r2SCAN meta-GGA run on La₃Pt₂NiIn₃ [No. 157], Niᵢ⁰ defect, supercell size: 27 atoms finished: maximum change in position of a host atom = 0.397 angstrom
r2SCAN meta-GGA run on IrRh [No. 123], Bᵢ⁰ defect, supercell size: 32 atoms finished: maximum change in position of a host atom = 0.128 angstrom
r2SCAN meta-GGA run on GeSiC3 [Cm], neutral Ge vacancy (site 2 of 2), 50-atom cell finished: maximum change in position of a host atom = 0.348 angstrom
r2SCAN meta-GGA run on In₇N₂PAs₄ [No. 44], P(In)⁰ defect (site 5 of 7), supercell size: 28 atoms finished: maximum change in position of a host atom = 0.650 angstrom
r2SCAN meta-GGA run on Y₄Si₃ [No. 220], Oᵢ⁰ defect, supercell size: 28 atoms finished: maximum change in position of a host atom = 0.351 angstrom
HSE06 hybrid DFT run on BaCaSn₂O₆ [No. 31], Vac(O)⁰ defect (site 2 of 4), supercell size: 40 atoms finished: maximum change in position of a host atom = 0.157 angstrom
r2SCAN meta-GGA run on W7Mo [R-3m], neutral N interstitial, 32-atom cell finished: maximum change in position of a host atom = 0.336 angstrom
r2SCAN meta-GGA run on Sr2IrPdO6 [P-1], neutral Li interstitial, 30-atom cell finished: maximum change in position of a host atom = 0.172 angstrom
r2SCAN meta-GGA run on Mo₅Ag [No. 12], Ag(Mo)⁰ defect (site 3 of 3), supercell size: 36 atoms finished: maximum change in position of a host atom = 0.126 angstrom
r2SCAN meta-GGA run on Ba2LaPd4Sn3 [P-4m2], neutral Sn interstitial, 30-atom cell finished: maximum change in position of a host atom = 0.967 angstrom
r2SCAN meta-GGA run on NiHfP₂ [No. 129], Pᵢ⁰ defect, supercell size: 32 atoms finished: maximum change in position of a host atom = 0.880 angstrom
r²SCAN+rVV10 run on Re₂SeTe₃ [No. 2], Teᵢ⁰ defect, supercell size: 36 atoms finished: maximum change in position of a host atom = 0.399 angstrom
DFT (PBEsol) run on In₃Al₄P₄Sb₃ [No. 160], Alᵢ⁰ defect, supercell size: 42 atoms finished: maximum change in position of a host atom = 1.951 angstrom
r2SCAN meta-GGA run on YScSe2 [R3m], neutral H interstitial, 28-atom cell finished: maximum change in position of a host atom = 0.089 angstrom
DFT (PBEsol) run on La₃Ru₂Sn₇ [No. 10], Laᵢ⁰ defect, supercell size: 24 atoms finished: maximum change in position of a host atom = 1.357 angstrom
r2SCAN meta-GGA run on CsMg₂Zn₂As₃ [No. 115], Csᵢ⁰ defect, supercell size: 32 atoms finished: maximum change in position of a host atom = 0.393 angstrom